With HSE06, we obtain for the Co2 Fe3 Rh1(110) surface (space group P4/mmm, tetragonal) (6.0 Å thick) a vacuum work function of 4.60 eV.

Calculations on the neutral carbon interstitial in Au1 Ru2 Sc3 (space group P4/mmm, tetragonal) (cell size N$_{atoms}$ = 24) with MS-PBEl yield a D(E) averaged from about 0.4 eV below to about 0.4 eV above E$_F$ of 0.415 states/eV per atom.

Calculations on an indium dopant on a bismuth site (site 1 of 2) in Bi4 La8 Sn1 Te3 (space group R$\bar{3}$m, rhombohedral) (on 1 of 8 sublattice sites) with LDA (remark: doubtful: it includes the strain energy of another functional's geometry) yield a substitution energy E$_{sub}$ of 1.55 eV.

Calculations on the C1 N2 Nb1 Ti2(001) surface (space group I4/mmm, tetragonal) (12.8 Å thick) with PET-MAD-S 1.6 (machine-learned potential) yield an E$_{surf}$ of 1.38 J/m^2.

With HSE06, we obtain for an arsenic dopant on a selenium site (site 1 of 3) in S4 Se3 Zn7 (space group R3m, rhombohedral) (on 1 of 9 sublattice sites) a calculated widest gap in the density of states around E$_F$ of 2.030 eV and a calculated energy separation between the highest filled and lowest empty states of 0.000 eV.

With HLE17, we obtain for the Ca1 O4 W1(101) surface (space group I4$_1$/a, tetragonal) (14.2 Å thick) an E$_{vac}$ − E$_{VBM}$ of 7.76 eV.

With SG4, we obtain for Ca2 Li1 S6 Y3 (space group C2/m, monoclinic) a D(E) averaged from about 0.4 eV below to about 0.4 eV above E$_F$ of 0.282 states/eV per atom and an energy relative to the composition-weighted average of CaYS$_2$ and LiYS$_2$ in their R$\bar{3}$m forms of -5.317 meV atom⁻¹.

Calculations on Cl1 Cs5 F4 (space group C2/m, monoclinic) with PBEsol yield a min. optical phonon freq. at Γ (imag. as negative) of 31.57 1/cm.

Calculations on the Al1 C1 V2(11$\bar{2}$0) surface (space group R3m, rhombohedral) (5.8 Å thick) with PBEsol yield an E$_{surf}$ of 3.14 J/m^2.

With r²SCAN, we obtain for Ge6 Mo2 Ti1 (space group C222, orthorhombic) a lattice parameter along the a axis of 4.894 Å, a lattice parameter b of 8.429 Å and a cell parameter along the c axis of 6.662 Å.

With LDA, we obtain for a neutral tin-on-mercury antisite defect in Cu2 Hg1 S2 Se2 Sn1 (space group C2, monoclinic) (32-atom supercell, referenced to the pure elements) (remark: doubtful: it includes the strain energy of another functional's geometry) an E$_f$ of 0.45 eV.

With SOGGA, we obtain for the Ca1 Pb2 Te3(11$\bar{2}$0) surface (space group P$\bar{3}$m1, trigonal) (11.3 Å thick) a calculated smallest direct gap of 0.788 eV.

With r2SCAN+SOC, we obtain for Ge1 Nb1 (space group P2$_1$3, cubic) an E$_f$ of -0.39 eV/atom.

Calculations on a ruthenium dopant on a magnesium site in C2 Mg1 (space group P4$_2$/mnm, tetragonal) (x_Ru = 25%) with r²SCAN (remark: doubtful: the moment doesn't fit the electron count, so bands are partly filled on this k-mesh) yield a total magnetic moment per cell of 1.2 μB and a largest single-site spin moment (m$_{max}$) of 0.948 μB.

Calculations on the Cd5 O1 S4(100) surface (space group I$\bar{4}$m2, tetragonal) (4.1 Å thick) with SevenNet-0 (machine-learned potential) (remark: doubtful: the cells may differ in a second way, such as a distortion that only some of them made, so their differences needn't come from the stated change) yield an E$_{surf}$ of 0.27 J/m^2.

With PBEsol+SOC, we obtain for the Ir1 Mn1 Mo1 Si1(110) surface (space group F$\bar{4}$3m, cubic) (4.2 Å thick) (remark: doubtful: it includes the strain energy of another functional's geometry) an E$_{surf}$ of 2.50 J/m^2.